Simulation summary

Formula; Theory; Remark; Result
KNbO3/NaNbO3 on KNbO3(001); a dielectric-dependent hybrid+SOC; this method failed a lab check: barrier for electrons; Ec(NaNbO3) - Ec(KNbO3) 0.259 eV
KTa0.25Nb0.75O3/Ca0.5Pb0.5Zr0.5Sn0.5O3 on Ca0.5Pb0.5Zr0.5Sn0.5O3(001); a dielectric-dependent hybrid+SOC; this method failed a lab check: barrier for electrons; Ec(Ca0.5Pb0.5Zr0.5Sn0.5O3) - Ec(KTa0.25Nb0.75O3) 2.134 eV
Hg0.5Zn0.5S0.125Se0.875–Hg0.125Zn0.8125Cd0.0625S heterointerface, coherently strained to (110)-oriented MgS; HSE06+SOC; -; "Ec(Hg0.125Zn0.8125Cd0.0625S) - Ec(Hg0.5Zn0.5S0.125Se0.875) 0.604 eV; Ev(Hg0.5Zn0.5S0.125Se0.875) - Ev(Hg0.125Zn0.8125Cd0.0625S) 0.811 eV; computed Eg(Hg0.5Zn0.5S0.125Se0.875) 0.893 eV; computed Eg(Hg0.125Zn0.8125Cd0.0625S) 2.308 eV"
Sr0.5Pb0.5HfO3–Ba0.5Ca0.5Sn0.75Ti0.25O3 heterointerface, coherently strained to (001)-oriented Ba0.5Ca0.5Sn0.75Ti0.25O3; a dielectric-dependent hybrid+SOC; this method failed a lab check: barrier for electrons; Ec(Ba0.5Ca0.5Sn0.75Ti0.25O3) - Ec(Sr0.5Pb0.5HfO3) -0.109 eV
KNbO3–Na0.5Ag0.5TaO3 heterointerface, coherently strained to (001)-oriented KNbO3; a dielectric-dependent hybrid+SOC; this method failed a lab check: barrier for electrons; Ec(Na0.5Ag0.5TaO3) - Ec(KNbO3) 0.882 eV
HgMgS (Hg content 18.75%)–ZnS0.5Se0.375Te0.125 heterointerface, coherently strained to (001)-oriented Hg0.125Mg0.875S; HSE06+SOC; -; "Ec(ZnS0.5Se0.375Te0.125) - Ec(Hg0.1875Mg0.8125S) 0.318 eV; Ev(Hg0.1875Mg0.8125S) - Ev(ZnS0.5Se0.375Te0.125) -1.305 eV; computed Eg(Hg0.1875Mg0.8125S) 3.199 eV; computed Eg(ZnS0.5Se0.375Te0.125) 2.212 eV"
Zn0.9375Mg0.0625S0.25Te0.75–Zn0.6875Cd0.3125S0.125Se0.625Te0.25 heterointerface, coherently strained to (001)-oriented InP; HSE06+SOC; -; "Ec(Zn0.6875Cd0.3125S0.125Se0.625Te0.25) - Ec(Zn0.9375Mg0.0625S0.25Te0.75) -0.564 eV; Ev(Zn0.9375Mg0.0625S0.25Te0.75) - Ev(Zn0.6875Cd0.3125S0.125Se0.625Te0.25) 0.365 eV; computed Eg(Zn0.9375Mg0.0625S0.25Te0.75) 1.833 eV; computed Eg(Zn0.6875Cd0.3125S0.125Se0.625Te0.25) 1.634 eV"
InAs0.8125P0.1875/In0.625Al0.0625Ga0.3125As on InAs0.8125P0.1875(001); HSE06+SOC; -; "Ec(In0.625Al0.0625Ga0.3125As) - Ec(InAs0.8125P0.1875) 0.019 eV; Ev(InAs0.8125P0.1875) - Ev(In0.625Al0.0625Ga0.3125As) -0.110 eV; computed Eg(InAs0.8125P0.1875) 0.484 eV; computed Eg(In0.625Al0.0625Ga0.3125As) 0.392 eV"
SiGe (Ge content 53.125%)–Si heterointerface, coherently strained to (001)-oriented Si0.75Ge0.25; HSE06+SOC; -; "Ec(Si) - Ec(Si0.46875Ge0.53125) -0.344 eV; Ev(Si0.46875Ge0.53125) - Ev(Si) 0.426 eV; computed Eg(Si0.46875Ge0.53125) 0.879 eV; computed Eg(Si) 0.961 eV"
Hg0.375Mg0.625Te/Hg0.625Mg0.375Te on Cd0.5625Mg0.4375Te(001); HSE06+SOC; -; "Ec(Hg0.625Mg0.375Te) - Ec(Hg0.375Mg0.625Te) -0.395 eV; Ev(Hg0.375Mg0.625Te) - Ev(Hg0.625Mg0.375Te) -0.268 eV; computed Eg(Hg0.375Mg0.625Te) 1.446 eV; computed Eg(Hg0.625Mg0.375Te) 0.783 eV"
Zn0.125Cd0.5Mg0.375S0.4375Se0.5625/Hg0.125Zn0.3125Mg0.5625S0.125Se0.875 on InP(001); HSE06+SOC; -; "Ec(Hg0.125Zn0.3125Mg0.5625S0.125Se0.875) - Ec(Zn0.125Cd0.5Mg0.375S0.4375Se0.5625) 0.185 eV; Ev(Zn0.125Cd0.5Mg0.375S0.4375Se0.5625) - Ev(Hg0.125Zn0.3125Mg0.5625S0.125Se0.875) -0.194 eV; computed Eg(Zn0.125Cd0.5Mg0.375S0.4375Se0.5625) 2.431 eV; computed Eg(Hg0.125Zn0.3125Mg0.5625S0.125Se0.875) 2.421 eV"
InAlP (In content 12.5%)–AlAsP (P content 81.25%) heterointerface, coherently strained to (001)-oriented GaP; HSE06+SOC; -; "Ec(AlAs0.1875P0.8125) - Ec(In0.125Al0.875P) -0.054 eV; Ev(In0.125Al0.875P) - Ev(AlAs0.1875P0.8125) -0.011 eV; computed Eg(In0.125Al0.875P) 2.093 eV; computed Eg(AlAs0.1875P0.8125) 2.029 eV"